{"formula": "VC", "sg": "Fm-3m, No. 225", "case": "interstitial fluorine atom, lowest-energy site, F kicks out C and occupies its site, F coordinated by 6 V and 4 C, host C displaced off-lattice", "xc": "r2SCAN", "remark": "run without spin, though r2SCAN would give the crystal moments", "d_min(F-V) [Å]": 2.17, "d_min(F-C) [Å]": 2.39, "F–vacancy distance (vacancy on the nearest ideal C site) [Å]": 0.24}